Calculated properties

| formula | symmetry | case | theory | remark | result |
|---|---|---|---|---|---|
| ordered In₀.₂₅Al₀.₇₅As | P4̄3m | boron interstitial (Bᵢ), an ordered alloy | DD-RSH-CAM | a charge may not be stable; a lower state may be missing; a further charge may be stable; this method missed its lab check | highest stable charge 3 e |
| B-O bond-breaking step in the acid hydrolysis of borosilicate glass by aqueous H₃O⁺ (cluster model B(OH)₂-OSi(OH)₃) | - | 2 further explicit waters, etchant at 1 mol/L, associative path | ωB97M-V/C-PCM//B3LYP-D4 | this method missed its lab check; the change with temperature is unreliable; probably too high, as the hydronium must stay beside the bond | log10 of the Eyring rate per bond in s⁻¹ (80 °C, 1 mol/L of etchant) 1.7; log10 of the Eyring rate per bond in s⁻¹ (160 °C, 1 mol/L of etchant) 2.1 |
| amorphous In-Zn oxide (In:Zn = 2:1) | - | In atom (bonded to 5 O; to 6 O without the defect; 2.41 Å from the defect) at an O vacancy holding one H (charge +1; as H on metal; the missing O was bonded to 3 In; nearest metals In at 2.0 Å, In at 2.3 Å, In at 2.4 Å, In at 3.1 Å and In at 3.2 Å) | LAK on r2SCAN geometries | such values missed their lab check, which had only other elements; a learned potential made the glass; the structure isn't a minimum in HSE06 | quadrupole coupling C_Q of ¹¹⁵In -309 MHz |
| NH₂/NH-terminated β-Si₃N₄(0001) (6.0 and 6.0 nm⁻², respectively) | - | etch step (*N)2(*NH)Si(NH2) + HF(g) + MeOH(g) → (*N)2(*NH)SiF + CH3OH(g) + NH3(g) (HF replacing NH2, with MeOH as the proton's relay), 1.50 nm² cell | rev-vdW-DF2//r2SCAN+rVV10 | not checked against measurements | reaction energy (from the separated reactants to the separated products) -0.95 eV; reaction energy (from the separated reactants to the adsorbed products, before desorption) -1.67 eV; desorption energy of both gaseous products 0.72 eV |